Calculated properties

## AlN(10-10) with one NH2 adsorbed at each top-layer Al site and one H at each top-layer N site, Al atom (in C2H8AlN2; bonded to N and C, and to 2 N of the surface) of the adsorbed product of the step N-AlEt2* + N2H4 → N-AlEt(NHNH2)* + C2H6 (earlier: AlEt3 monomer binds at N-H and loses Et as C2H6), at a coverage of 1.08/nm²
HSE06 ΔSCF on r2SCAN+rVV10 geometries results
remark: its lab check passed, but had no case like this; the product may have lower forms
Al 2p3/2 chemical shift referenced to the substrate's own Al 2p3/2 line: -0.21 eV

## clean a-Al2O3 slab, surface Al atom (bonded to 3 O, and to Cl of the adsorbate; 0.2 Å below the adsorbate-free surface's top heavy atom) beside intact adsorbed BCl3, at a coverage of 0.90/nm²
r2SCAN ΔSCF on r2SCAN+rVV10 geometries results
remark: its lab check passed, but had no case like this; one small patch, and a learned potential made the glass; at best metastable, as a reacted form is lower; a bond of the surface opens
Al 2p3/2 chemical shift referenced to the substrate's own Al 2p3/2 line: -0.54 eV
initial-state contribution to the Al 2p3/2 core-level shift relative to the substrate peak: -0.80 eV
relaxation contribution to the Al 2p3/2 chemical shift with respect to the substrate peak: 0.26 eV